Relaxed structures from a DFT study of Mn on Zr's site in free-standing monolayer 1T-ZrSe2

They can include metastable forms and reference structures, such as a clean host or a free molecule. Learned potentials proposed many of the starting structures, and made any amorphous part.

A slab (MnSe72Zr35, charge +2, net moment 3 μB), relaxed in r2SCAN+rVV10:
108
Lattice="22.7573 0 0 -11.3786 19.7084 0 0 0 19" pbc="T T F"
Se 5.667 1.093 7.919
Se 9.484 1.091 7.929
Se 13.294 1.091 7.941
Se 17.102 1.092 7.942
Se 0.002 4.383 7.942
Se 3.772 4.37 7.925
Se 7.585 4.383 7.913
Se 11.389 4.38 7.916
Se 15.189 4.379 7.928
Se 18.994 4.366 7.938
Se 1.892 7.669 7.95
Se 5.679 7.672 7.927
Se 9.485 7.674 7.909
Se 13.288 7.671 7.911
Se 17.09 7.667 7.932
Se -3.778 10.958 7.943
Se 3.79 10.963 7.95
Se 7.583 10.973 7.926
Se 11.384 10.967 7.908
Se 15.185 10.968 7.92
Se -5.681 14.25 7.934
Se 9.489 14.276 7.923
Se 13.275 14.276 7.915
Se -7.587 17.532 7.926
Se -3.791 17.524 7.938
Se 7.592 17.532 7.945
Se 1.769 1.031 7.994
Se 20.993 1.03 8.004
Se -1.883 7.667 7.952
Se 0.007 10.958 7.956
Se -1.887 14.242 7.95
Se 1.904 14.244 7.96
Se 5.692 14.254 7.952
Se 0.011 17.521 7.951
Se 3.807 17.525 7.959
Se 11.38 17.68 7.994
Mn 0.007 0.009 9.502
Zr 3.763 0.01 9.493
Zr 7.577 0.008 9.494
Zr 11.384 0.009 9.506
Zr 15.191 0.008 9.517
Zr 19.005 0.009 9.514
Zr -1.872 3.262 9.512
Zr 1.885 3.262 9.502
Zr 5.682 3.286 9.479
Zr 9.484 3.292 9.48
Zr 13.286 3.292 9.491
Zr 17.088 3.285 9.501
Zr -3.779 6.565 9.508
Zr 0.007 6.563 9.523
Zr 3.792 6.565 9.5
Zr 7.588 6.576 9.475
Zr 11.384 6.578 9.473
Zr 15.181 6.575 9.485
Zr -5.683 9.862 9.496
Zr -1.89 9.858 9.521
Zr 1.902 9.859 9.523
Zr 5.695 9.862 9.499
Zr 9.489 9.868 9.473
Zr 13.28 9.868 9.471
Zr 0.006 13.147 9.526
Zr -7.587 13.159 9.486
Zr -3.791 13.151 9.511
Zr 3.803 13.151 9.525
Zr 7.598 13.158 9.5
Zr 11.384 13.164 9.474
Zr -5.698 16.44 9.503
Zr -1.895 16.434 9.515
Zr 1.907 16.434 9.528
Zr 5.709 16.44 9.528
Zr -9.494 16.463 9.492
Zr 9.504 16.461 9.503
Se 0.011 2.047 11.011
Se 7.583 2.202 11.05
Se 9.488 5.485 11.043
Se 13.278 5.487 11.05
Se 7.601 8.764 11.048
Se 11.385 8.77 11.039
Se 15.169 8.769 11.05
Se 9.499 12.055 11.048
Se 13.275 12.057 11.042
Se -9.603 18.695 11.001
Se 9.623 18.694 11.011
Se 3.797 2.194 11.061
Se 11.38 2.207 11.058
Se 15.182 2.204 11.069
Se 18.977 2.195 11.079
Se -1.885 5.454 11.083
Se 1.901 5.452 11.077
Se 5.698 5.474 11.05
Se 17.073 5.479 11.064
Se -3.795 8.758 11.073
Se 0.005 8.76 11.087
Se 3.807 8.754 11.072
Se 1.905 12.05 11.09
Se -5.7 12.057 11.061
Se -1.899 12.052 11.084
Se 5.712 12.052 11.072
Se -3.799 15.342 11.074
Se 0.001 15.342 11.088
Se 3.806 15.34 11.092
Se 11.388 15.339 11.059
Se -7.603 15.356 11.062
Se 7.619 15.353 11.08
Se -5.713 18.632 11.065
Se -1.904 18.633 11.069
Se 1.907 18.633 11.082
Se 5.726 18.632 11.089

A slab (MnSe72Zr35, charge +2, net moment 3 μB), relaxed in r2SCAN+rVV10:
108
Lattice="22.7573 0 0 -11.3786 19.7084 0 0 0 19" pbc="T T F"
Se 7.568 17.509 7.809
Se 1.779 1.03 7.886
Se 5.741 1.144 7.86
Se 13.262 1.129 7.949
Se 17.036 1.145 7.886
Se 20.986 1.067 7.887
Se 0.014 4.331 7.918
Se 3.858 4.406 7.863
Se 7.67 4.434 7.935
Se 18.848 4.454 7.851
Se 1.899 7.65 7.945
Se 3.791 10.934 7.946
Se 13.277 14.097 7.858
Se 1.881 14.225 7.93
Se 5.683 14.218 7.899
Se 9.507 14.181 7.896
Se -3.807 17.531 7.939
Se -0.015 17.526 7.936
Se 3.776 17.521 7.892
Se -7.625 17.558 7.919
Se 11.414 17.642 7.89
Se 9.482 1.113 7.951
Se 11.414 4.415 7.998
Se 15.169 4.419 8.011
Se -1.923 7.655 7.981
Se 5.702 7.661 7.961
Se 9.525 7.685 8.006
Se 17.056 7.671 8.039
Se -3.817 10.938 8.005
Se -0.008 10.94 7.954
Se 7.606 10.924 7.962
Se 11.407 10.932 8.021
Se 15.166 10.941 8.043
Se -5.715 14.218 7.982
Se -1.91 14.232 7.951
Se 13.294 7.68 8.06
Zr 20.654 3.37 9.215
Zr 13.243 16.205 9.218
Zr 3.867 0.097 9.332
Zr 2.015 3.303 9.335
Zr 7.594 19.704 9.349
Mn 11.319 19.677 9.286
Zr 5.689 16.425 9.432
Zr 9.479 16.435 9.353
Zr 7.631 0.004 9.515
Zr 5.752 3.323 9.452
Zr 9.499 3.299 9.539
Zr 0.01 6.549 9.492
Zr 3.817 6.609 9.522
Zr 7.605 6.581 9.547
Zr -1.874 9.865 9.527
Zr 1.893 9.851 9.512
Zr 5.695 9.877 9.517
Zr 0.006 13.144 9.52
Zr 3.785 13.141 9.49
Zr -3.774 13.156 9.526
Zr 7.568 13.16 9.467
Zr -5.702 16.446 9.49
Zr -1.902 16.426 9.504
Zr 1.892 16.42 9.484
Zr 0.022 19.706 9.502
Zr 3.802 19.686 9.454
Zr 13.25 3.286 9.562
Zr 16.986 3.266 9.561
Zr -3.805 6.632 9.603
Zr 11.393 6.58 9.61
Zr 15.164 6.572 9.641
Zr 9.469 9.835 9.576
Zr -5.688 9.858 9.603
Zr 13.271 9.852 9.647
Zr -7.54 13.103 9.609
Zr 11.318 13.083 9.573
Se 9.583 18.675 10.825
Se 3.872 2.236 10.97
Se 19.068 2.18 10.951
Se -1.872 5.323 11.005
Se 1.889 5.366 11.02
Se 3.816 15.347 11.029
Se -7.705 15.432 11.007
Se 7.624 15.384 10.99
Se 11.42 15.429 10.957
Se 1.917 18.611 11.049
Se 5.751 18.627 10.984
Se -5.786 18.666 11.016
Se 0.425 1.634 11.092
Se 15.192 2.141 11.098
Se 7.587 2.195 11.063
Se 11.386 2.17 11.106
Se 17.096 5.441 11.135
Se 5.692 5.473 11.068
Se 9.471 5.467 11.128
Se 0.01 8.717 11.076
Se 3.786 8.745 11.087
Se 7.57 8.776 11.118
Se 1.903 12.042 11.07
Se -1.89 12.05 11.092
Se 5.693 12.068 11.061
Se 9.448 12.09 11.111
Se 13.26 12.088 11.143
Se 0 15.342 11.066
Se -3.824 15.364 11.073
Se -1.911 18.62 11.077
Se -9.754 19.267 11.093
Se 13.273 5.453 11.17
Se -3.759 8.757 11.152
Se 11.359 8.768 11.176
Se 15.19 8.77 11.191
Se -5.674 12.078 11.153

A slab (MnSe72Zr35, charge +2, net moment 3 μB), relaxed in HSE06:
108
Lattice="22.7534 0 0 -11.3767 19.705 0 0 0 19" pbc="T T F"
Se 18.816 4.464 7.834
Se 13.269 14.059 7.842
Se 7.567 17.501 7.825
Se 1.801 1.043 7.924
Se 5.74 1.142 7.872
Se 9.475 1.103 7.949
Se 13.254 1.117 7.944
Se 17.024 1.135 7.889
Se 20.969 1.077 7.907
Se 3.857 4.409 7.883
Se 7.663 4.43 7.931
Se 1.876 14.214 7.943
Se 5.675 14.212 7.913
Se 9.493 14.171 7.904
Se -3.812 17.521 7.947
Se -0.019 17.512 7.94
Se 3.774 17.508 7.9
Se -7.634 17.56 7.949
Se 11.415 17.619 7.912
Se 0.018 4.318 7.953
Se 11.404 4.406 7.984
Se 15.154 4.412 7.997
Se 1.895 7.645 7.966
Se -1.923 7.652 7.991
Se 5.691 7.659 7.971
Se 9.512 7.679 7.996
Se 13.282 7.671 8.043
Se 17.045 7.667 8.029
Se -3.816 10.93 8.008
Se -0.009 10.933 7.969
Se 3.782 10.929 7.962
Se 7.592 10.919 7.968
Se 11.393 10.918 8.011
Se 15.161 10.926 8.031
Se -5.715 14.21 7.985
Se -1.91 14.223 7.959
Zr 20.61 3.387 9.198
Zr 13.238 16.153 9.203
Mn 11.325 19.675 9.327
Zr 3.886 0.109 9.36
Zr 2.037 3.312 9.368
Zr 5.684 16.419 9.445
Zr 9.474 16.42 9.364
Zr 7.583 19.701 9.356
Zr 5.763 3.328 9.46
Zr 9.498 3.293 9.528
Zr 13.238 3.278 9.548
Zr 16.961 3.263 9.549
Zr 0.002 6.542 9.508
Zr 3.815 6.614 9.541
Zr 7.6 6.579 9.543
Zr 1.886 9.845 9.529
Zr -1.878 9.86 9.534
Zr 5.688 9.875 9.525
Zr -3.777 13.148 9.526
Zr 0.001 13.138 9.532
Zr 3.778 13.135 9.504
Zr 7.559 13.153 9.475
Zr -5.71 16.435 9.496
Zr -1.908 16.416 9.507
Zr 1.887 16.41 9.49
Zr -3.742 19.702 9.519
Zr 0.02 19.694 9.496
Zr 3.795 19.675 9.454
Zr -3.819 6.637 9.597
Zr 11.385 6.573 9.593
Zr 15.151 6.566 9.624
Zr 9.458 9.824 9.569
Zr 13.262 9.838 9.631
Zr 17.06 9.849 9.594
Zr -7.537 13.078 9.598
Zr 11.306 13.058 9.565
Se 9.56 18.658 10.849
Se 19.046 2.192 10.941
Se 11.423 15.401 10.95
Se 3.894 2.245 10.988
Se -1.898 5.321 11
Se 1.888 5.375 11.041
Se 3.81 15.343 11.036
Se -7.711 15.402 10.998
Se 7.618 15.372 10.999
Se 1.909 18.605 11.048
Se 5.74 18.622 10.988
Se -5.773 18.653 11.027
Se 15.176 2.139 11.088
Se 7.594 2.193 11.06
Se 11.38 2.166 11.094
Se 17.075 5.438 11.122
Se 5.699 5.472 11.072
Se 9.469 5.461 11.114
Se 0.001 8.714 11.087
Se 3.784 8.746 11.1
Se -3.771 8.753 11.15
Se 7.568 8.768 11.115
Se -1.898 12.044 11.097
Se 1.896 12.038 11.083
Se -5.678 12.063 11.147
Se 5.687 12.061 11.07
Se 9.442 12.074 11.108
Se 13.253 12.067 11.13
Se -0.006 15.336 11.07
Se -3.826 15.352 11.073
Se -1.909 18.611 11.076
Se 0.47 1.627 11.172
Se 13.261 5.447 11.151
Se 11.353 8.756 11.16
Se 15.178 8.76 11.175
Se -9.731 19.302 11.17

A slab (MnSe72Zr35, charge +2, net moment 3 μB), relaxed in HSE06:
108
Lattice="22.7534 0 0 -11.3767 19.705 0 0 0 19" pbc="T T F"
Se 17.06 1.136 7.718
Se 7.62 17.364 7.811
Se 3.757 17.518 7.796
Se 9.465 1.112 7.931
Se 13.278 1.115 7.87
Se 21.129 1.141 7.877
Se 0.081 4.439 7.878
Se 3.851 4.41 7.926
Se 11.392 4.398 7.948
Se 15.186 4.401 7.91
Se 18.976 4.425 7.854
Se -1.899 7.695 7.905
Se 1.925 7.679 7.907
Se 5.725 7.656 7.937
Se 3.801 10.914 7.896
Se 7.618 10.884 7.947
Se -0.024 10.957 7.896
Se 5.7 14.143 7.864
Se 9.519 14.081 7.944
Se -1.949 14.247 7.92
Se 1.864 14.222 7.85
Se -0.046 17.532 7.877
Se 5.66 1.111 7.987
Se 1.953 1.151 7.977
Se 7.606 4.393 7.964
Se 9.51 7.665 7.994
Se 13.286 7.683 7.996
Se 17.057 7.699 7.956
Se -3.829 10.975 7.959
Se 15.136 10.998 8.035
Se -5.76 14.27 8.027
Se -3.869 17.536 7.967
Se 11.397 10.952 8.059
Se -7.739 17.51 8.138
Se 13.221 14.362 8.174
Se 11.16 17.784 8.533
Zr 18.92 0.034 9.112
Zr 5.615 16.406 9.304
Zr 15.155 -0.001 9.386
Zr -1.864 3.336 9.353
Zr 17.095 3.31 9.422
Zr 0.005 6.619 9.445
Zr -0.027 13.145 9.448
Zr 3.746 13.13 9.404
Zr 1.869 16.415 9.393
Zr 7.591 0.03 9.526
Zr 11.374 0.011 9.453
Mn 0.218 0.372 9.498
Zr 5.731 3.312 9.547
Zr 9.509 3.292 9.513
Zr 13.301 3.283 9.475
Zr 1.971 3.414 9.494
Zr -3.769 6.589 9.469
Zr 3.814 6.603 9.497
Zr 7.613 6.563 9.546
Zr 15.184 6.571 9.525
Zr 5.661 9.803 9.5
Zr -5.676 9.855 9.546
Zr -1.902 9.881 9.485
Zr 1.879 9.874 9.452
Zr 7.49 12.971 9.501
Zr -3.806 13.16 9.524
Zr 9.269 16.052 9.506
Zr -1.899 16.435 9.474
Zr 3.821 0.052 9.638
Zr 11.398 6.548 9.553
Zr 9.5 9.808 9.598
Zr 13.283 9.825 9.608
Zr -7.578 13.124 9.615
Zr -5.679 16.459 9.575
Zr 11.402 13.065 9.7
Zr -9.428 16.402 9.89
Se 9.826 18.557 10.467
Se 5.828 18.631 10.829
Se 19.037 2.053 10.859
Se 3.786 15.345 10.943
Se 15.24 2.147 10.972
Se 11.419 2.171 11.04
Se 0.024 2.267 11.013
Se 17.124 5.416 11.03
Se -1.865 5.455 11.006
Se 0.003 8.78 11.032
Se 1.884 12.066 11.006
Se 0.011 15.347 11.004
Se -1.861 18.621 11.042
Se 1.957 18.606 10.965
Se 7.613 2.203 11.091
Se 3.804 2.29 11.112
Se 13.314 5.435 11.08
Se 1.895 5.537 11.065
Se 5.687 5.504 11.087
Se 9.501 5.456 11.103
Se 7.552 8.747 11.104
Se 15.207 8.725 11.123
Se -3.768 8.75 11.067
Se 3.769 8.783 11.06
Se 5.618 12.038 11.054
Se 9.4 12.006 11.139
Se -5.672 12.056 11.13
Se -1.886 12.063 11.052
Se 7.434 15.282 11.062
Se -3.781 15.352 11.088
Se -5.655 18.647 11.141
Se -9.571 18.869 11.122
Se 11.386 8.724 11.151
Se 13.295 12.012 11.206
Se 11.233 15.28 11.196
Se -7.543 15.342 11.282

A slab (MnSe72Zr35, charge +1, net moment 4 μB), relaxed in HSE06:
108
Lattice="22.7534 0 0 -11.3767 19.705 0 0 0 19" pbc="T T F"
Se 20.833 1.178 7.731
Se 16.958 1.163 7.838
Se 18.754 4.546 7.796
Se 7.559 17.482 7.774
Se 11.431 17.532 7.842
Se 5.762 1.129 7.92
Se 5.666 14.197 7.925
Se 9.496 14.163 7.929
Se 3.759 17.507 7.896
Se 1.86 1.02 7.952
Se 9.493 1.117 7.968
Se 13.238 1.135 7.951
Se 0.065 4.279 8.042
Se 3.81 4.348 7.993
Se 7.653 4.436 7.977
Se 11.392 4.434 8.009
Se 15.118 4.462 7.992
Se 1.886 7.608 8.047
Se 5.657 7.631 8.035
Se -1.91 7.658 8.049
Se 9.497 7.694 8.042
Se -0.01 10.916 8.034
Se 3.768 10.905 8.009
Se 7.577 10.911 8.003
Se -1.911 14.209 8.023
Se 1.869 14.199 7.978
Se 13.283 14.208 8.003
Se -7.573 17.527 7.977
Se -3.786 17.505 7.987
Se -0.013 17.508 7.966
Se 13.265 7.716 8.088
Se 17.021 7.723 8.072
Se -3.817 10.945 8.083
Se 11.397 10.961 8.067
Se 15.149 10.991 8.117
Se -5.715 14.214 8.07
Zr 20.554 3.393 9.097
Zr 18.992 0.045 9.214
Mn 11.293 19.624 9.22
Zr 9.487 16.483 9.342
Zr 3.91 0.027 9.429
Zr 13.23 16.338 9.415
Zr 5.691 16.435 9.433
Zr 3.814 19.682 9.449
Zr 7.66 0.008 9.533
Zr 2.018 3.176 9.531
Zr 5.74 3.297 9.503
Zr 16.933 3.287 9.499
Zr 3.787 13.127 9.532
Zr 7.57 13.179 9.499
Zr 1.9 16.41 9.508
Zr 0.038 19.701 9.516
Zr 9.489 3.304 9.556
Zr 13.223 3.291 9.553
Zr -0.01 6.492 9.593
Zr 3.799 6.565 9.628
Zr 7.587 6.576 9.589
Zr 11.376 6.598 9.629
Zr -3.836 6.651 9.618
Zr 1.883 9.815 9.596
Zr -1.881 9.851 9.604
Zr 5.684 9.867 9.568
Zr 9.452 9.854 9.603
Zr 0.009 13.129 9.587
Zr 11.315 13.133 9.611
Zr -3.777 13.152 9.613
Zr -5.675 16.442 9.563
Zr -1.886 16.418 9.554
Zr 15.137 6.597 9.653
Zr 13.248 9.884 9.686
Zr 17.042 9.885 9.664
Zr -7.569 13.152 9.697
Se 9.505 18.678 10.806
Se 19.036 2.194 10.863
Se 5.764 18.655 10.931
Se -1.957 5.29 10.997
Se 3.826 15.351 11.044
Se 7.605 15.393 10.988
Se 11.351 15.445 11.03
Se 3.952 2.197 11.079
Se 7.624 2.184 11.097
Se 11.393 2.175 11.113
Se 15.184 2.157 11.073
Se 1.867 5.335 11.131
Se 17.052 5.431 11.124
Se 5.71 5.455 11.134
Se 1.909 12.032 11.127
Se 5.686 12.061 11.097
Se 9.435 12.099 11.139
Se 0.021 15.338 11.11
Se -3.79 15.363 11.142
Se -7.669 15.46 11.125
Se -5.692 18.646 11.087
Se -1.88 18.619 11.104
Se 1.924 18.612 11.057
Se 0.616 1.273 11.209
Se 9.47 5.465 11.152
Se 13.253 5.456 11.173
Se -0.006 8.698 11.154
Se 3.786 8.731 11.159
Se -3.789 8.753 11.199
Se 7.57 8.776 11.155
Se 11.34 8.775 11.203
Se 15.16 8.774 11.227
Se -1.886 12.041 11.165
Se -5.686 12.088 11.226
Se 13.23 12.099 11.207
Se -9.409 18.999 11.269

A slab (MnSe72Zr35, charge +2, net moment 3 μB), relaxed in HSE06:
108
Lattice="22.7534 0 0 -11.3767 19.705 0 0 0 19" pbc="T T F"
Se 20.843 1.168 7.74
Se 16.962 1.153 7.849
Se 18.759 4.539 7.805
Se 7.566 17.474 7.784
Se 1.874 1.011 7.935
Se 5.779 1.112 7.899
Se 5.674 14.19 7.937
Se 9.506 14.16 7.937
Se 3.765 17.502 7.912
Se 11.441 17.525 7.853
Se 9.514 1.103 7.965
Se 13.25 1.124 7.963
Se 0.068 4.272 8.034
Se 3.812 4.347 7.976
Se 7.664 4.427 7.959
Se 11.404 4.429 8.008
Se 15.122 4.458 8
Se 1.889 7.606 8.046
Se 5.665 7.634 8.028
Se 9.508 7.685 8.037
Se -0.005 10.91 8.046
Se 3.774 10.902 8.016
Se 7.586 10.913 8.008
Se -1.902 14.198 8.037
Se 1.878 14.194 7.993
Se 13.291 14.206 8.02
Se -7.567 17.506 7.974
Se -3.772 17.49 7.988
Se -0.002 17.498 7.98
Se -1.906 7.653 8.057
Se 13.279 7.711 8.096
Se 17.028 7.718 8.087
Se -3.813 10.935 8.1
Se 11.407 10.95 8.073
Se 15.161 10.984 8.132
Se -5.706 14.201 8.08
Zr 20.565 3.385 9.105
Zr 18.996 0.041 9.223
Mn 11.296 19.619 9.217
Zr 3.92 0.02 9.409
Zr 13.24 16.346 9.439
Zr 5.698 16.428 9.443
Zr 9.492 16.471 9.353
Zr 7.664 -0.001 9.523
Zr 2.022 3.158 9.516
Zr 5.75 3.293 9.471
Zr 9.497 3.293 9.545
Zr 16.942 3.279 9.505
Zr 3.795 13.12 9.546
Zr 7.576 13.165 9.512
Zr 1.909 16.402 9.528
Zr 0.042 19.692 9.53
Zr 3.817 19.675 9.469
Zr 13.233 3.282 9.563
Zr -0.003 6.482 9.594
Zr -3.832 6.639 9.628
Zr 3.8 6.551 9.62
Zr 7.593 6.574 9.575
Zr 11.379 6.587 9.631
Zr -1.874 9.84 9.62
Zr 1.891 9.809 9.605
Zr 5.688 9.854 9.573
Zr 9.462 9.853 9.604
Zr -3.769 13.143 9.631
Zr 0.016 13.119 9.602
Zr 11.326 13.133 9.618
Zr -5.666 16.432 9.564
Zr -1.876 16.41 9.567
Zr 15.141 6.59 9.67
Zr -5.703 9.878 9.69
Zr 13.252 9.876 9.7
Zr -7.569 13.145 9.71
Se 9.514 18.675 10.817
Se 19.037 2.191 10.872
Se 5.777 18.648 10.947
Se -1.947 5.276 11.006
Se 7.615 15.39 11.001
Se 11.353 15.43 11.043
Se 3.958 2.183 11.06
Se 7.619 2.181 11.082
Se 11.387 2.174 11.119
Se 15.185 2.156 11.086
Se 1.88 5.324 11.122
Se 5.715 5.433 11.119
Se 17.058 5.422 11.139
Se 9.47 5.455 11.147
Se 1.916 12.021 11.142
Se 5.696 12.053 11.109
Se 9.441 12.082 11.146
Se 0.025 15.33 11.128
Se 3.836 15.343 11.062
Se -7.658 15.46 11.14
Se -5.683 18.644 11.081
Se -1.881 18.615 11.111
Se 1.93 18.605 11.077
Se 0.63 1.255 11.207
Se 13.252 5.448 11.184
Se -3.781 8.741 11.217
Se 0.003 8.683 11.162
Se 3.796 8.719 11.162
Se 7.574 8.756 11.153
Se 11.34 8.765 11.21
Se 15.16 8.765 11.245
Se -1.88 12.032 11.182
Se -5.683 12.083 11.245
Se 13.235 12.093 11.221
Se -3.787 15.359 11.154
Se -9.385 18.98 11.26

A slab (MnSe72Zr35, net moment 5 μB), relaxed in HSE06:
108
Lattice="22.7534 0 0 -11.3767 19.705 0 0 0 19" pbc="T T F"
Se 20.778 1.128 7.767
Se 2.026 1.152 7.802
Se 11.374 17.41 7.763
Se 5.792 1.126 7.912
Se 16.993 1.12 7.946
Se 3.879 4.429 7.914
Se 18.838 4.468 7.909
Se 9.476 14.141 7.938
Se 13.299 14.071 7.903
Se 7.537 17.478 7.861
Se 9.499 1.09 8.012
Se 13.248 1.106 8.013
Se 0.04 4.336 7.971
Se 7.708 4.437 7.956
Se 11.43 4.402 8.035
Se 1.895 7.645 8.027
Se 5.702 7.658 8.01
Se 9.538 7.677 8.032
Se 3.777 10.923 8.026
Se 7.591 10.9 8.005
Se 11.416 10.915 8.045
Se 1.869 14.204 8.033
Se 5.655 14.201 7.969
Se -3.792 17.506 8.023
Se -0.015 17.497 8.028
Se 3.76 17.488 7.973
Se -7.586 17.551 7.961
Se 15.171 4.411 8.053
Se -1.912 7.649 8.073
Se 13.307 7.669 8.099
Se 17.07 7.665 8.109
Se -3.799 10.93 8.101
Se -0.009 10.926 8.062
Se 15.184 10.933 8.104
Se -5.695 14.206 8.066
Se -1.905 14.215 8.06
Mn 11.305 19.646 9.142
Zr 20.662 3.296 9.204
Zr 13.192 16.24 9.203
Zr 3.809 0.107 9.399
Zr 2.007 3.22 9.405
Zr 5.738 3.301 9.433
Zr 9.494 16.482 9.403
Zr 7.656 19.675 9.401
Zr 7.58 13.168 9.509
Zr 5.691 16.412 9.521
Zr 3.829 19.667 9.52
Zr 7.613 0.012 9.579
Zr 16.991 3.236 9.581
Zr 9.495 3.285 9.57
Zr 13.249 3.266 9.599
Zr 0.023 6.495 9.581
Zr 3.826 6.567 9.58
Zr 7.604 6.564 9.568
Zr 11.403 6.573 9.635
Zr -1.87 9.838 9.631
Zr 1.898 9.816 9.607
Zr 9.464 9.826 9.592
Zr 5.698 9.863 9.571
Zr -3.78 13.149 9.627
Zr 0.007 13.128 9.629
Zr 3.791 13.119 9.58
Zr 11.308 13.086 9.571
Zr -1.914 16.423 9.606
Zr 1.891 16.409 9.583
Zr -5.726 16.46 9.572
Zr 0.027 19.69 9.576
Zr -3.782 6.593 9.676
Zr 15.178 6.557 9.682
Zr -5.685 9.846 9.671
Zr 13.276 9.853 9.675
Zr -7.55 13.122 9.67
Se 9.44 18.575 10.942
Se 19.074 2.172 10.978
Se 3.948 2.262 11.019
Se -1.875 5.28 11.048
Se 7.61 15.332 11.038
Se -7.728 15.426 11.043
Se 11.429 15.412 10.974
Se 5.721 18.609 11.042
Se 15.194 2.141 11.144
Se 7.607 2.208 11.1
Se 1.917 5.362 11.08
Se 5.728 5.463 11.1
Se 3.809 8.728 11.148
Se 7.593 8.763 11.149
Se 5.7 12.038 11.12
Se 9.463 12.071 11.134
Se 3.814 15.324 11.115
Se -1.903 18.618 11.15
Se 1.909 18.601 11.126
Se -5.76 18.661 11.077
Se 0.523 1.662 11.157
Se 11.394 2.175 11.154
Se 13.271 5.445 11.202
Se 17.081 5.416 11.184
Se 9.481 5.463 11.151
Se -3.767 8.735 11.227
Se 0.018 8.692 11.164
Se 11.361 8.757 11.197
Se 15.178 8.755 11.237
Se -1.896 12.031 11.19
Se 1.908 12.02 11.162
Se -5.688 12.061 11.223
Se 13.241 12.071 11.176
Se -0.002 15.327 11.162
Se -3.829 15.355 11.159
Se -9.648 19.283 11.156

A slab (MnSe72Zr35, charge +2, net moment 3 μB), relaxed in rev-vdW-DF2:
108
Lattice="22.6628 0 0 -11.3314 19.6266 0 0 0 19" pbc="T T F"
Se 5.635 1.08 7.919
Se 9.431 1.08 7.918
Se 13.226 1.079 7.912
Se 17.027 1.077 7.907
Se 3.753 4.34 7.919
Se 18.912 4.342 7.908
Se 0.004 4.354 7.922
Se 7.544 4.356 7.91
Se 11.328 4.356 7.901
Se 15.117 4.356 7.899
Se -1.878 7.626 7.929
Se 1.882 7.626 7.934
Se 5.65 7.628 7.919
Se 9.436 7.633 7.901
Se 13.223 7.634 7.896
Se 17.013 7.631 7.91
Se -3.77 10.908 7.927
Se 0.002 10.902 7.936
Se 3.771 10.905 7.931
Se 7.547 10.915 7.914
Se 11.33 10.914 7.9
Se 15.114 10.918 7.91
Se -5.666 14.186 7.93
Se -1.889 14.177 7.935
Se 1.888 14.174 7.935
Se 5.665 14.183 7.928
Se 9.447 14.207 7.908
Se 13.216 14.207 7.908
Se -3.786 17.443 7.933
Se -0.002 17.439 7.93
Se 3.784 17.441 7.927
Se 7.56 17.449 7.916
Se -7.559 17.452 7.922
Se 1.754 1.013 7.987
Se 20.912 1.011 7.981
Se 11.332 17.604 7.981
Mn 0 0 9.502
Zr 3.739 0 9.51
Zr 7.54 0 9.508
Zr 11.331 0 9.503
Zr 15.122 0 9.498
Zr 18.923 -0.001 9.499
Zr -1.871 3.237 9.499
Zr 1.869 3.238 9.511
Zr 5.651 3.262 9.497
Zr 9.438 3.269 9.49
Zr 13.224 3.269 9.482
Zr 17.01 3.262 9.483
Zr -3.77 6.53 9.5
Zr 0 6.525 9.522
Zr 3.77 6.53 9.509
Zr 7.55 6.538 9.49
Zr 11.332 6.542 9.479
Zr 15.113 6.539 9.479
Zr -5.666 9.813 9.498
Zr -1.888 9.808 9.518
Zr 1.888 9.807 9.523
Zr 5.666 9.813 9.505
Zr 9.443 9.817 9.483
Zr 13.219 9.818 9.48
Zr -7.561 13.097 9.501
Zr -3.781 13.087 9.518
Zr 0 13.084 9.522
Zr 3.781 13.086 9.519
Zr 7.561 13.096 9.5
Zr 11.331 13.1 9.484
Zr -9.463 16.387 9.5
Zr -5.681 16.364 9.522
Zr -1.894 16.358 9.522
Zr 1.892 16.357 9.518
Zr 5.679 16.363 9.516
Zr 9.46 16.388 9.5
Se -0.004 2.021 11.024
Se -9.583 18.613 11.024
Se 9.577 18.614 11.022
Se 3.77 2.176 11.095
Se 7.549 2.184 11.083
Se 11.334 2.188 11.076
Se 15.117 2.185 11.072
Se 18.891 2.176 11.083
Se -1.887 5.418 11.094
Se 1.883 5.42 11.1
Se 5.666 5.445 11.083
Se 16.996 5.442 11.071
Se 9.446 5.453 11.071
Se 13.221 5.452 11.065
Se -3.784 8.709 11.088
Se -0.002 8.713 11.103
Se 3.783 8.711 11.095
Se 7.563 8.721 11.077
Se 11.333 8.723 11.066
Se 15.102 8.719 11.07
Se -5.681 11.995 11.088
Se -1.893 11.991 11.102
Se 1.892 11.993 11.104
Se 5.681 11.997 11.09
Se 9.451 11.999 11.073
Se 13.212 11.997 11.072
Se -7.582 15.283 11.094
Se -3.786 15.268 11.103
Se 0.001 15.269 11.103
Se 3.786 15.27 11.099
Se 7.58 15.285 11.092
Se 11.33 15.272 11.084
Se -5.696 18.547 11.1
Se -1.896 18.547 11.094
Se 1.899 18.548 11.089
Se 5.695 18.549 11.091
